Calculated properties

[r2SCAN] amorphous gallium-zinc oxide (1:2 Ga:Zn), O atom (bonded to 2 Ga and 1 Zn; 3.35 Å from the defect) at interstitial H (charge +1; as a hydroxyl; nearest metals Ga at 2.4 Å, Zn at 2.5 Å, Zn at 2.6 Å, Ga at 2.8 Å and Zn at 3.1 Å) (remark: not checked against measurements; a learned potential made the glass; without the cell's charged background, about 0.2 eV higher per unit of positive charge; with the core hole its sign may differ): initial-state O 1s binding-energy shift (relative to its element's mean in the defect-free film) = 0.19 eV, initial-state O 1s binding-energy shift (relative to the same atom without the defect) = 0.24 eV
[HISS] interstitial H in non-crystalline In-Ga oxide of metal ratio In:Ga = 2:1, 180-atom sample no. 8, Fermi level at the conduction band minimum, against ½H2 (remark: a learned potential made the glass; the activation energy is too high, to judge by measurements): lowest formation energy plus long-range migration barrier (charge +1) = 0.55 eV
[r2SCAN] non-crystalline InGaZnO₄, Zn atom (bonded to 4 O; 3.80 Å from the defect) at an O vacancy holding one H (charge -1; as H on metal; the missing O was bonded to 1 In, 1 Ga and 1 Zn; nearest metals In at 1.6 Å, Ga at 1.7 Å, Zn at 2.5 Å, Zn at 2.7 Å and Ga at 3.7 Å) (remark: such values missed their lab check; a learned potential made the glass; metals trap two of the electrons, and in HSE06 such forms are almost never as stable as charge +1): quadrupole coupling C_Q of ⁶⁷Zn = 20.9 MHz, field-gradient asymmetry η = 0.59
[RPBE//r²SCAN+rVV10] rearranged form of bare C54-TiSi2(001), after adsorbing 3.8 H per nm², 1.57 nm² cell: work function = 4.11 eV, change in work function from the unmodified surface = -0.19 eV
[HSE06 on r²SCAN geometries] cubic silicon in Fd3̄m, #227, Si recoil, bonded to 4 Si, 144-atom cell at 0 K, kicked along [0.69 1 -0.38], 54° from pointing at a bonded neighbour, on a line that passes 1.2 Å from the Si atom 4.3 Å ahead, one trajectory after a recoil of 11.9 eV (remark: not checked against measurements): potential energy over the perfect crystal's (at the trajectory's highest frame) = 11.22 eV
[ωB97M-V/C-PCM//B3LYP-D4] the aqueous cleavage of the Nb-O bond of NbO(OH)2-ONbO(OH)2 (a cluster model of Nb2O5) by HF2⁻, 3 further explicit waters, etchant at 1 mol/L, a path on which the metal first binds the new group (remark: this method missed its lab check; the metal has fewer neighbors than in many solids, so may react far more easily than its film; the metal may hold too few waters; ωB97M-V's barriers on metals are below measured ones; forms with a further bridge, which can be much lower, were left out): Gibbs energy barrier at 25 °C (largest rise from the reactants or any minimum reached first) = 66.6 kJ/mol, log10 of the Eyring rate per bond in s⁻¹ (25 °C, 1 mol/L of etchant) = 1.1
[PBEsol on HSE06 geometries] structural model 3 of SiO₂ on (001)-oriented Si, regular Si-Si bond with added H (charge +1; 1.1 Å into the Si from the interface; nearest its centre are Si at 0.8 Å, H at 1.4 Å and Si at 1.8 Å) in a stack (remark: atoms' shifts narrowly missed their lab check; one small model of the interface; the named bond stays whole, and another breaks): initial-state Si 2p binding-energy shift caused by the defect (one atom 0.8 Å from the defect's centre) = 0.65 eV, initial-state Si 2p binding-energy shift caused by the defect (one atom 1.8 Å from the defect's centre) = 0.37 eV, initial-state O 1s binding-energy shift caused by the defect (one atom 2.1 Å from the defect's centre) = 2.29 eV, initial-state O 1s binding-energy shift caused by the defect (one atom 2.5 Å from the defect's centre) = 0.33 eV, initial-state O 1s binding-energy shift caused by the defect (one atom 2.6 Å from the defect's centre) = 0.60 eV, initial-state O 1s binding-energy shift caused by the defect (one atom 2.8 Å from the defect's centre) = 0.46 eV
[ωB97X-D3(BJ)] gas-phase protolysis Si(CH3)3(N(CH3)2) + N2H4 → Si(CH3)3(NHNH2) + HN(CH3)2: reaction entropy at 298 K and 1 bar = 12.6 J/(mol K), zero-point contribution to the reaction enthalpy = -0.2 kJ/mol
[r²SCAN+rVV10] a-HfO₂ with a surface OH coverage of 6.7 per nm², MoO2Cl2 adsorbed on a full inhibitor layer of aniline (bound by aniline + OH* → C6H6N* + H2O; 4.2 per nm²), less one molecule per cell,, 1.19 nm² cell (remark: not checked against measurements; includes a rearrangement of the surface; one patch of a glass that a learned potential made; the adsorbed precursor has a lower state, perhaps behind a barrier): molecular adsorption energy (negative if bound) = -1.29 eV
[r²SCAN+rVV10] clean antimony-terminated silicon (001) surface, 2×1, reaction N (adatom) + Sb (top layer) → N (top layer) + Sb (adatom) (an adatom's exchange into the top layer), 2.36 nm² cell (remark: not checked against measurements): reaction energy = -2.23 eV
[r²SCAN+rVV10//rev-vdW-DF2] reaction Ru(C6H6)(chd)* → Ru(cyclo[CCHCHCHCHCH])(chd)* + H* on Ru(0001) precovered with 7.5 NH per nm², 1.59 nm² cell, chd: 1,3-cyclohexadiene (remark: the same calculation in rev-vdW-DF2 missed its lab check on clean surfaces' barriers; it binds differently on the clean surface): energy of the transition state less that on the clean surface, both relative to the gas = 1.23 eV
[ωB97M-V/SMD//B3LYP-D4 with 12 explicit outer waters] [CoCl(H₂O)₅]⁺(aq), octahedral, quartet: total intrinsic atomic orbital charge on the outer waters = 0.33 e